Within DFT (r2SCAN), tetragonal MgRhTiZn (space group #99) is found to have an absorptive part ε2 of the interband dielectric function averaged from 800 to 2500 nm of 29.
Within DFT (r2SCAN), rhombohedral Ag9Bi2Ca (space group #166) is found to have an absorptive part ε2 of the interband dielectric function averaged from 800 to 2500 nm of 52.
tetragonal Ir2MgNb (space group #139) was studied in DFT (r2SCAN), where its absorptive part ε2 of the interband dielectric function averaged from 800 to 2500 nm equals 15.
Within DFT (r2SCAN), tetragonal BiNi2Zr2 (space group #127) is found to have an absorptive part ε2 of the interband dielectric function averaged from 800 to 2500 nm of 40.
Within DFT (r2SCAN), cubic Pd2ScTi (space group #225) is found to have an absorptive part ε2 of the interband dielectric function averaged from 800 to 2500 nm of 34.
Within DFT (r2SCAN), orthorhombic CuN2Ti4 (space group #63) is found to have an absorptive part ε2 of the interband dielectric function averaged from 800 to 2500 nm of 36.
hexagonal NSi3V5 (space group #193) was studied in DFT (r2SCAN), where its absorptive part ε2 of the interband dielectric function averaged from 800 to 2500 nm equals 46.
Within DFT (r2SCAN), tetragonal Al2HfMo2 (space group #127) is found to have an absorptive part ε2 of the interband dielectric function averaged from 800 to 2500 nm of 16.
hexagonal AgBi2Zr6 (space group #189) was studied in DFT (r2SCAN), where its absorptive part ε2 of the interband dielectric function averaged from 800 to 2500 nm equals 31.
Within DFT (r2SCAN), hexagonal ScTi2Zr3 (space group #189) is found to have an absorptive part ε2 of the interband dielectric function averaged from 800 to 2500 nm of 48.
Within DFT (r2SCAN), Ta3NiRu2 (space group Cmmm) is found to have an absorptive part ε2 of the interband dielectric function averaged from 800 to 2500 nm of 49.
Within DFT (r2SCAN), orthorhombic Mn3Ni5 (space group #65) is found to have an absorptive part ε2 of the interband dielectric function averaged from 800 to 2500 nm of 39.